First-principles data

| Compound | Symmetry | System | Functional | Remark | Result |
|---|---|---|---|---|---|
| monoclinic S8Sn2TiW | C2/m | neutral v_S center (next to 2 Sn and 1 Ti), supercell of 24 atoms | DFT-PBEsol | - | density of states within about 0.4 eV of the Fermi level 0.332 states/eV per atom |
| hexagonal IrLaZn | P-62m | - | DFT-PBEsol | - | density of states within about 0.4 eV of the Fermi level 0.498 states/eV per atom |
| BaPdP | P-6m2 | neutral Ba vacancy, 24-atom cell | HSEsol | doubtful | density of states within about 0.4 eV of the Fermi level 0.546 states/eV per atom |
| tetragonal FeGa5 | I4/mcm | Si_Ga center (2-fold site), on 1 of 20 sublattice sites | WC | - | density of states within about 0.4 eV of the Fermi level 0.604 states/eV per atom; spin polarisation near the Fermi level -11.04 %; largest spin moment on one atom 0.276 μB |
| hexagonal AgGa3PdRhY3 | P-6 | - | DFT-r2SCAN | - | density of states within about 0.4 eV of the Fermi level 0.671 states/eV per atom; energy of mixing from Y3RhPd2Ga3 and Y3RhAg2Ga3 in the P-62m structure 1.316 meV/atom |
| trigonal Ge3Y2Zn6 | P31m | neutral Ge_i center, supercell of 33 atoms | DFT-r2SCAN | - | density of states within about 0.4 eV of the Fermi level 0.211 states/eV per atom |
| monoclinic Cd2Ga2La2Zn | Cm | - | HSE12 | - | density of states within about 0.4 eV of the Fermi level 0.425 states/eV per atom; energy of mixing from La2Zn3Ga2 and La2Cd3Ga2 in the C2/m structure -5.097 meV/atom |
| trigonal Hf3STe5 | P3m1 | Se_Te center (site 5 of 5), on 1 of 20 sublattice sites | r2SCAN+D3(BJ) | - | density of states within about 0.4 eV of the Fermi level 0.180 states/eV per atom |